Computed values

Crystal & Case & Method & Remark & ΔE_rxn (species adsorbed separately) [eV] \\
\hline
the reaction CN* → C* + N* on Mo(110) precovered with 10.7 O per nm² & 1.12 nm² cell & rev-vdW-DF2 & not checked against measurements; the layer rearranges into a higher form than its reference, and a lower one may exist; the layer has a lower arrangement that the search missed & -1.02 \\
reaction WH2Cp2* + H* → WH2(Cp)* + CpH* on W(110) & - & optB88-vdW//rev-vdW-DF2 & this method puts whole depositions too far uphill & 0.25 \\
conversion of surface-bound SiCl2OC(CH3)(CHC(CH3)(O)) to surface-bound SiClOC(CH3)(CHC(CH3)(O)) plus one Cl adatom on the silicon-terminated (011) face of IrSi (b the shortest axis, c the longest) & - & rev-vdW-DF2 & not checked against measurements & -1.00 \\
surface reaction between Al(CH3)3* and RhCl(CO)2* giving Al(CH3)3Cl* and Rh(CO)2* on rhodium (111) & - & r2SCAN+rVV10//rev-vdW-DF2 & this method puts whole depositions too far uphill; a pose with a barely broken bond is lower; the slab's lower magnetic state isn't used & 1.25 \\